1. YScB4 (P6/mmm, no. 191): HSE12 lowest optical phonon at the zone centre (negative if imaginary) 222.2 cm⁻¹
2. SrCa3Zn6Ga2 (R3m): PBEsol density of states within about 0.4 eV of the Fermi level 0.497 states/eV per atom, shear modulus (Hill average) 34.17 GPa, Young's modulus (Hill average) 84.26 GPa, elastic constant C11 99.56 GPa, elastic constant C12 30.64 GPa, elastic constant C13 29.14 GPa
3. Cs3KRb2Au3Cl3 (Cm, no. 8): SCAN+rVV10 volume 39.5 Å³/atom
4. Cs3At2IBr3Cl3 (Cm, no. 8): TASK calculated smallest direct gap 2.694 eV
5. Pd3TeS4Se (R3, no. 146): rVV10 density of states within about 0.4 eV of the Fermi level 0.420 states/eV per atom, shear modulus (Hill average) 26.17 GPa, Young's modulus (Hill average) 68.62 GPa, elastic constant C11 137.8 GPa, elastic constant C12 53.10 GPa, elastic constant C13 39.41 GPa
6. CoNi3V2Si6 (Fmm2, no. 42): PBEsol bulk modulus 180 GPa
7. Zr3S5Te (P3m1, no. 156): HSE06+D3(BJ) density of states within about 0.2 eV of the Fermi level 0.158 states/eV per atom
8. Pt2PdAl (P4/mbm, no. 127): r2SCAN volume 14.8 Å³/atom
9. Sr2Ga2O5 (C2/m): r2SCAN+D3(BJ)-ATM energy of formation -2.53 eV/atom
10. Ac2SeSBr2 (P-4m2, no. 115), +1.5% (001) biaxial strain: PBEsol (remark: without LO-TO splitting) top optical phonon 207 cm-1
11. MnCo3Ga4 (P4/mmm, no. 123), uniaxially strained by +1% along [001]: PBEsol (remark: without LO-TO splitting) top optical phonon 262 cm-1
12. MoPtS2Se2 (P-6m2): HSE06+D3(BJ) density of states within about 0.2 eV of the Fermi level 0.356 states/eV per atom
13. Al2GeS (I-42d, no. 122): HSE06 calculated band gap 1.77 eV
14. CaMg2Sb2 (P-3m1, no. 164): PBEsol calculated band gap 0.68 eV
15. ordered AlAs0.8Sb0.2 (I-4m2, no. 119), uniaxially strained by -0.5% along [001]: r2SCAN energy relative to the unstrained cell 0.141 meV/atom, uniaxial stress, positive in tension -0.371 GPa
16. CaF2-type nickel disilicide, +2.25% shear deformation between [110] and [001]: GFN1-xTB (tight binding) (remark: without LO-TO splitting) top optical phonon 199 cm-1